Q: What does GGA-PBEsol give for WMoS$_3$Se (P3m1) ((0001) in-plane biaxial strain of -1.5%)?
A: The calculated smallest direct gap is 1.844 eV.

Q: What does GGA-PBEsol give for B2 PtAl?
A: The cell volume per atom is 14.4 Å³/atom.

Q: What does GFN1-xTB (tight binding) give for Ag7Cd (Cmmm) (+1% biaxial strain in the (010) plane)?
A: The cell volume per atom is 18.9 Å³/atom.

Q: What does MACE-MPA-0 (machine-learned potential) give for MgAl4 (I4/mmm)?
A: The formation enthalpy is 0.01 eV per atom.